DFT results

- ruthenium monosilicide (RuSi) [Pm-3m], single additional Al atom, on a Si site, having kicked out the Si atom: r²SCAN Al magnetic moment 0 μ_B, trace of the relaxation volume tensor 25.3 Å3, shortest aluminum-ruthenium distance 2.59 angstrom, shortest aluminum-silicon distance 2.70 angstrom